With r²SCAN, we obtain for Rh on Zr's site in Pb2ZrTiO6 [R3m] a net atomic charge of Rh from Bader analysis, defect charge state +2 of 1.91 e, a net atomic charge of Rh from Bader analysis, defect charge state +1 of 1.80 e, a net atomic charge of Rh from Bader analysis, defect charge state 0 of 1.62 e, a net atomic charge of Rh from Bader analysis, defect charge state -1 of 1.37 e and a net atomic charge of Rh from Bader analysis, defect charge state -5 of 0.01 e.
With r²SCAN, we obtain for Rh on B's site in BN [F-43m] a net atomic charge of Rh from Bader analysis, defect charge state +2 of 1.20 e, a net atomic charge of Rh from Bader analysis, defect charge state +1 of 1.07 e, a net atomic charge of Rh from Bader analysis, defect charge state -1 of 0.73 e and a net atomic charge of Rh from Bader analysis, defect charge state -2 of 0.48 e.
Calculations on Rh on the Pb site in galena (PbS) [Fm-3m] with r2SCAN+rVV10 yield a net atomic charge of Rh from Bader analysis, defect charge state +1 of 0.68 e, a net atomic charge of Rh from Bader analysis, defect charge state 0 of 0.58 e, a net atomic charge of Rh from Bader analysis, defect charge state -2 of 0.04 e and a net atomic charge of Rh from Bader analysis, defect charge state -3 of -0.14 e.
Calculations on Rh on the Al site in gallium aluminum antimonide (GaAlSb2) [P-4m2] (ordered alloy) with r2SCAN+rVV10 yield a net atomic charge of Rh from Bader analysis, defect charge state +1 of -0.43 e.